formula & space group & case & method & remark & average electron effective mass [m_0] & experiment \\
\hline
As2 Ca1 Zn2 & P$\bar{3}$m1, trigonal & - & revTPSS & - & 0.19 & - \\
3C-SiC & - & +3.6% shear strain between [001] and [110] & r²SCAN & doubtful & 0.29 & unstrained SiC (zincblende, F-43m): electron mass 0.31 m_e \\
Al2 As1 Ga1 Sb2 & Cm, monoclinic & - & GGA-PBEsol & - & 0.18 & - \\
antifluorite Li$_{2}$Se & - & at 1.5 GPa & GGA-PBEsol & - & 0.36 & - \\
ZrTiNi2Sn2 & P-4m2 & - & LAK & - & 0.70 & - \\
Na1 Nb1 S2 & P6$_{3}$/mmc, hexagonal & - & optB88-vdW & - & 0.56 & - \\
antifluorite Na$_{2}$S & Fm$\bar{3}$m, cubic & at 8 GPa & GGA-PBE & - & 0.30 & - \\
rock-salt SrS & Fm$\bar{3}$m, cubic & +1.5% shear strain between [001] and [110] & PBE+D3 & doubtful & 0.41 & - \\
rutile SnO2 & P42/mnm & -1.5% biaxial strain in the (001) plane, other dimensions held & PBEsol+SOC & - & 0.19 & unstrained SnO2 (P42/mnm): electron mass 0.3 m_e (density-of-states) \\
BeWO4 & F-43m & - & r²SCAN & - & 2.93 & - \\
Al1 B1 N2 & P3m1, trigonal & - & GGA-PBE & - & 0.50 & - \\
Ga1 P1 & - & at 1.5 GPa & GGA-PBEsol & - & 0.32 & Ga1 P1 (zincblende, F-43m) at ambient pressure: electron mass 0.34 m_e \\